At the vdW-DF-cx level, Mg2SiO4 in P-3m1 (+1.5% biaxial strain in the (0001) plane) shows a computed band gap of 4.75 eV. In experiments on unstrained Mg2SiO4 (forsterite, Pnma), the optical gap is 7.5 eV (single crystal, onset of absorption, possibly excitonic, band gap may be higher, optical transmission).